DFT results

crystal; symmetry; case; theory; surface energy [J/m2]
neptunium triiodide (NpI₃); Cmcm; (001) face, I-terminated, with NpI, I and I beneath; r2SCAN+rVV10; 0.19
strontium digermanide (SrGe₂); P3̄m1; (101̄1) face, Ge-terminated, with Sr beneath; r²SCAN; 0.70
BaMg2P2; P-3m1; (0001) surface, ending in Mg over P; r2SCAN+rVV10; 0.89
CaMg₂(SO₄)₃ (112̄0) surface; P6₃/m; terminated by 2 O, with 2 O, S and 2 S beneath; r²SCAN; 0.68